Q: What does rev-vdW-DF2 give for the reaction cyclo[CCHCHCHCH]* → CHCHCHCHC* on Si-terminated PtSi(011) (axes b < a < c) (remark: this method missed its lab check)?
A: The E_a from the adsorbed reactant is 2.10 eV.

Q: What does optB88-vdW//rev-vdW-DF2 give for the reaction TiCpCl* → TiCl* + (Cp)* on Si-terminated C54-TiSi2(111) precovered with 8.8 Si per nm² (1.36 nm² cell) (remark: the same calculation in rev-vdW-DF2 missed its lab check on clean surfaces' barriers; the saddle is mainly another motion than the bond's breaking)?
A: The E_a from the adsorbed reactant is 1.26 eV and the reverse barrier height, E_b,rev, from products at infinite separation on the surface is 0.33 eV.

Task: estimate the r²SCAN+rVV10//rev-vdW-DF2 result for the reaction Mo((CH3)3CN)2(N(CH3)2)2* → Mo(CH3C(CH2)(CH3)N)((CH3)3CN)(N(CH3)2)2* + H* on Mo(110) precovered with 4.6 H per nm² (1.75 nm² cell) (remark: the same calculation in rev-vdW-DF2 missed its lab check on clean surfaces' barriers).
Answer: E_a from the adsorbed reactant 0.81 eV, E_TS − E(gas-phase reactant) -4.42 eV and coverage-induced shift of the transition-state energy from its clean-surface value, both relative to the gas phase 0.05 eV

Task: estimate the optB88-vdW//rev-vdW-DF2 result for dissociation of adsorbed AlHF2 into AlHF* and F* on Al-terminated Al3Ta(110) (remark: the same calculation in rev-vdW-DF2 missed its lab check; the top lies below the separated reactants or products).
Answer: E_a from the adsorbed reactant 0.69 eV and E_TS − E(gas-phase reactant) -1.40 eV

Task: estimate the r²SCAN+rVV10//rev-vdW-DF2 result for the reaction Ir(cod)* → Ir(cyclo[CCH2CH2CHCHCH2CH2CH])* + H* on Ir(211) (cod: 1,5-cyclooctadiene) (remark: the same calculation in rev-vdW-DF2 missed its lab check).
Answer: E_a from the adsorbed reactant 0.10 eV

Q: What does rev-vdW-DF2 give for the elementary step SiF3CH3* → SiF2CH3* + F* on Si-terminated MoSi2(10-11) (hexagonal phase) (remark: this method missed its lab check)?
A: The E_a from the adsorbed reactant is 1.14 eV and the E_TS − E(gas-phase reactant) is 0.82 eV.

Task: estimate the RPBE//rev-vdW-DF2 result for the H-transfer step from adsorbed CHCH2CHC to the Ru(0001) surface, CHCH2CHC* → CCH2CHC* + H*.
Answer: E_a from the adsorbed reactant 0.24 eV

Q: What does optB88-vdW//rev-vdW-DF2 give for dissociation of adsorbed SiBr2CH3 into SiBrCH3* and Br* on Si-terminated TaSi2(10-12) (remark: the same calculation in rev-vdW-DF2 missed its lab check)?
A: The E_a from the adsorbed reactant is 0.04 eV.

Q: What does RPBE//rev-vdW-DF2 give for the reaction AlH2(Cp)* → AlH2* + (Cp)* on Al/Ir-terminated IrAl(110) (remark: a bond is so stretched that an adsorbate may be little more than its pieces; the barrier may be far too high, as the path may not begin at the reactant's lowest pose)?
A: The E_a from the adsorbed reactant is 1.66 eV.

Q: What does RPBE//rev-vdW-DF2 give for the elementary step SiI3* → SiI2* + I* on the Si-terminated (210) surface of TiSi (cell with b < c < a) (remark: an adsorbate has partly split; further bonds break past the saddle)?
A: The E_a from the adsorbed reactant is 0.06 eV.

Q: What does optB88-vdW//rev-vdW-DF2 give for the reaction Ir(C2H4)2(Cp)* → Ir(cyclo[CCHCHCHCH])(C2H4)2* + H* on Si-terminated IrSi(011) (axes b < a < c) (remark: the same calculation in rev-vdW-DF2 missed its lab check; an adsorbed state has a lower form, perhaps behind a barrier)?
A: The E_a from the adsorbed reactant is 0.67 eV.

Q: What does optB88-vdW//rev-vdW-DF2 give for the reaction AlH(Me-amd)* → Al(Me-amd)* + H* on Al/Sc-terminated Al3Sc(111) (Me-amd: N,N'-dimethylacetamidinate) (remark: the same calculation in rev-vdW-DF2 missed its lab check)?
A: The E_a from the adsorbed reactant is 0.64 eV.

Q: What does RPBE//rev-vdW-DF2 give for the H-transfer step from adsorbed CHCHCHCHCH to the Co(0001) surface, CHCHCHCHCH* → CHCHCHCHC* + H*?
A: The E_a from the adsorbed reactant is 0.37 eV.

Q: What does rev-vdW-DF2 give for the surface reaction Ta(CH3O)(NH)(ads) → Ta(CH3OH)N(ads) on N-terminated ε-TaN(10-11) (remark: this method missed its lab check)?
A: The E_a from the adsorbed reactant is 1.94 eV.

Q: What does RPBE//rev-vdW-DF2 give for the surface reaction HF(ads) → F(ads) + H(ads) on Al/Co-terminated CoAl(110)?
A: The E_a from the adsorbed reactant is 0.32 eV and the E_TS − E(gas-phase reactant) is 0.22 eV.

Q: What does rev-vdW-DF2 give for the H-transfer step from adsorbed CHCHCHCHCCHC to the Rh(111) surface, CHCHCHCHCCHC* → CCHCHCHCCHC* + H* (remark: this method missed its lab check)?
A: The E_a from the adsorbed reactant is 0.43 eV.